* Sb5Se5S2 (C2/m), (100) surface, 13.1 Å film: HSEsol density of states within about 0.2 eV of the Fermi level 0.161 states/eV per atom
* Sr<sub>2</sub>CaGeTe<sub>4</sub> (P2/m, No. 10): HSE06 volume 33.6 Å³ per atom
* pseudobrookite-type MgTi<sub>2</sub>O<sub>5</sub>, Mg-site vanadium, substituted fraction x = 1/6: r2SCAN lattice constant a 3.737 Å, lattice constant b 9.717 Å, lattice constant c 10.01 Å, mean distance from the doped site to its 6 nearest neighbours 2.026 Å, change in volume per atom 0.128 %
* Hg3Zn5S3Se5 (P3m1), neutral Se-on-Zn antisite (site 4 of 5), 48-atom cell, from the pure elements: PBEsol formation energy 2.73 eV
* Mo2CrRuN4 (P-3m1), O substituting for N (next to 3 Mo and 3 Ru), 1 in 16: r2SCAN lattice constant a 2.873 Å, lattice constant c 11.02 Å, mean distance from the doped site to its 6 nearest neighbours 2.283 Å, change in volume per atom 3.560 %
* Cu-Al compound Cu<sub>4</sub>Al (I4/m, No. 87), (100) surface plane, 8.6 Å thick film: PBEsol work function 4.43 eV
* Cs<sub>2</sub>PbCl<sub>2</sub>At<sub>2</sub> (I4/mmm, No. 139), V<sub>Pb</sub><sup>×</sup>, 35-atom supercell, referenced to the pure elements: r²SCAN+rVV10 (remark: doubtful: it includes the strain energy of another functional's geometry) formation energy 3.73 eV
* ordered Sn<sub>0.125</sub>Ge<sub>0.4375</sub>Si<sub>0.4375</sub> (Pm, No. 6), P<sub>Sn</sub> (next to 3 Ge and 1 Si), substituted fraction x = 1/4: r2SCAN substitution energy 0.14 eV
* palladium platinum germanide PdPtGe (P6<sub>3</sub>mc, No. 186), (10-10) surface plane, 7.1 Å thick film: r2SCAN work function 4.58 eV
* ordered Hf<sub>1.5</sub>Ti<sub>1.5</sub>Al (Pmmm, No. 47), Ge<sub>Al</sub>, substituted fraction x = 1/8: r2SCAN substitution energy -0.29 eV
* scandium zirconium nitride ScZr<sub>4</sub>N (P-1, No. 2), V<sub>N</sub><sup>×</sup>, 36-atom supercell, referenced to the pure elements: PBEsol formation energy 3.95 eV
* Pt<sub>4</sub>S<sub>2</sub>Se<sub>5</sub>Te (P3m1, No. 156), V<sub>Pt</sub><sup>×</sup> (site 3 of 4), 36-atom supercell: r²SCAN+D3(BJ) mean outward shift of the defect site's first shell of neighbours 0.130 Å, largest shift of a host atom 0.245 Å